Calculated properties

Formula  Space group  System  Functional  Result
Sn2CGe  P-4m2  -  rev-vdW-DF2  density of states within about 0.2 eV of the Fermi level 0.194 states/eV per atom; mean Fermi velocity 3.852 10⁵ m/s
CdF2  -  sheet  r2SCAN  electron effective mass 0.54 electron masses